Compound, System, Method, Remark, Result
clean Ru(0001), "band of the skeletal bend at C bonded to O, two Ru and W (the 2nd highest in wavenumber of 3 such; one mode per cell) at the reacting site before the step W(CO)5* → W(CO)4* + CO* (earlier: W(CO)6 dissociates at its bond to CO), 1.0 nm² cell", PBEsol, such values missed their lab check in r2SCAN+rVV10, harm. freq. 389 cm^-1
hydroxylated (101) face of α-cristobalite SiO2 with 4.9 OH nm⁻² present as single silanols, "band of the O-H stretch of hydrogen-bonded OH bonded to Si (the 2nd highest in wavenumber of 4 such; one mode per cell) at the reacting site before the step Si-O-H* + HfCl4 → Si-O-HfCl3* + HCl (earlier: SiCl4 binds at O-H and loses Cl as HCl, then H2O replaces the grafted group's Cl with OH, releasing HCl (three times)), 1.6 nm² cell", r2SCAN+rVV10, such values missed their lab check in r2SCAN+rVV10, harm. freq. 3562 cm^-1; harmonic wavenumber after deuteration (H → D) 2596 cm^-1
hydroxylated α-Al2O3(0001) surface with 15.3 bridging OH groups per nm², "band of the Si-O stretch of O bonded to two Al and Si (one mode per cell) at the reacting site before the step O-H* + O-SiMe2(NMe2)* → (O)2SiMe2* + HNMe2 (earlier: SiMe2(NMe2)2 binds at O-H and loses NMe2 as HNMe2), 1.4 nm² cell", r2SCAN+rVV10, such values missed their lab check in r2SCAN+rVV10, harm. freq. 920 cm^-1; harmonic wavenumber after deuteration (H → D) 906 cm^-1
Si(100)-(2×1):H with one H bonded to each Si of every dimer, "band of the C-C stretch of CH3 bonded to C (mixed with the N-C stretch of CH2 bonded to C and N; Si-N stretch of N bonded to two C and Si; the lower in wavenumber of 2 such; one mode per cell) at the reacting site after the step Si-H* + Hf(NEtMe)4 → Si-NEtMe* + HfH(NEtMe)3, 1.2 nm² cell", rev-vdW-DF2, the product may have lower forms, harm. freq. 892 cm^-1